{"formula": "K2PaNpO6", "sg": "Fm-3m", "xc": "DFT-r2SCAN", "electron DOS mass m_de [m₀]": 8.6, "effective conduction band density of states (300 K) [per cm³]": 6.3e+20, "CB1–CB2 separation within the CBM spin channel [eV]": 0.00, "energy distance to the bottom of the conduction band of opposite spin [eV]": 0.48, "hole mass [m₀]": 3.0, "hole DOS effective mass [m₀]": 1.7}